{"formula": "DyNiSb", "sg": "F-43m", "xc": "PBEsol", "density of states within about 0.2 eV of the Fermi level [states/eV per atom]": 2.881, "mean Fermi velocity [10⁵ m/s]": 0.372, "spin polarisation near the Fermi level [%]": -96.33, "largest spin moment on one atom [μB]": 4.798}
{"formula": "defect chalcopyrite zinc gallium sulfide", "case": "Co atom occupying a Ga lattice site (Co_Ga) (site 2 of 2), on 1 of 10 sublattice sites", "xc": "revPBE", "net spin moment of the cell [μB]": 3.999, "largest spin moment on one atom [μB]": 2.444}
{"formula": "Janus PtSSe", "xc": "r2SCAN", "remark": "doubtful", "density of states within about 0.2 eV of the Fermi level [states/eV per atom]": 0.114}
{"formula": "B2 ruthenium monoaluminide(110) surface", "sg": "Pm3̄m", "case": "16.8 Å thick film", "xc": "r2SCAN", "density of states within about 0.2 eV of the Fermi level [states/eV per atom]": 0.828}
{"formula": "Sr₃CaPb₁₂", "sg": "Im3̄m", "xc": "PBEsol", "remark": "doubtful", "density of states within about 0.4 eV of the Fermi level [states/eV per atom]": 0.462}
{"formula": "HfNbCN", "sg": "R3m", "xc": "PBE", "density of states within about 0.2 eV of the Fermi level [states/eV per atom]": 0.323, "mean Fermi velocity [10⁵ m/s]": 6.772}
{"formula": "zinc-blende GaP", "sg": "F-43m", "case": "(110) surface, 3.9 Å film", "xc": "PET-MAD-S 1.6 (machine-learned potential)", "surface energy [J/m²]": 0.71, "measured": "surface energy 0.94 J/m² ((110) face, fracture energy, fracture experiments)"}
{"formula": "NbGeSb", "sg": "P4/nmm", "xc": "PBEsol", "lattice constant a [Å]": 3.698, "lattice constant c [Å]": 8.192, "density [g/cm³]": 8.515, "mean distance to the nearest neighbour [Å]": 2.735, "shortest distance between two atoms [Å]": 2.615}
{"formula": "ScIn3Ga4N8", "sg": "P1", "xc": "PBEsol", "volume [Å³ per atom]": 13.2}
{"formula": "Ga5P2As3", "sg": "Cm", "case": "(010) surface, 3.9 Å film", "xc": "PBEsol", "surface energy [J/m²]": 0.61}
{"formula": "Cd₅ZnS₃Se₃", "sg": "P3m1", "case": "neutral interstitial Li (Liᵢ), 48-atom simulation cell, with respect to the elemental phases", "xc": "r²SCAN+D4", "formation energy [eV]": -0.15}
{"formula": "ScAlN₂", "sg": "P4/mmm", "case": "neutral Sc vacancy defect (Vac_Sc), 32-atom simulation cell, with respect to the elemental phases", "xc": "PBE", "remark": "doubtful: it includes the strain energy of another functional's geometry", "formation energy [eV]": 8.54}